Computed values

PBEsol gives AuSc (No. 221) a Poisson's ratio (Hill average) of 0.348, a longitudinal speed of sound in a polycrystal of 3.997 km/s, a transverse speed of sound in a polycrystal of 1.932 km/s and an elastic Debye temperature of 242.9 K.